{"compound": "Al(N(CH3)2)2(EtCp) adsorbed on Al-terminated NiAl(100)", "method": "rev-vdW-DF2", "remark": "an adsorbate's ring lies on the surface, and has nearly left its metal; some starts fell apart, so it may be short-lived", "Al–N bond length in the adsorbate [angstrom]": 1.98, "length of the longest C-N bond within the adsorbed species [angstrom]": 1.49}